First-principles data

methylated amorphous SiO2 (a model of SiOCH), with 2.8 Si-CH3 and 1.4 OH per nm², reaction OH* + OctSH → C8H17S* + H2O (OctSH = 1-octanethiol), 2.90 nm² cell, gas at 10 Pa by transition-state theory on optB88-vdW//r2SCAN+rVV10 (remark: r2SCAN+rVV10 missed its lab check on sticking probabilities; one patch of a glass that a learned potential made; the slab may have a lower form) -> base-10 logarithm of the per-site net rate in s⁻¹ at 150 °C, assuming no competing reactions -8.7, base-10 logarithm of the per-site net rate in s⁻¹ at 250 °C, assuming no competing reactions -7.7, base-10 logarithm of the per-site net rate in s⁻¹ at 350 °C, assuming no competing reactions -7.0, base-10 logarithm of the per-site net rate in s⁻¹ at 450 °C, assuming no competing reactions -6.5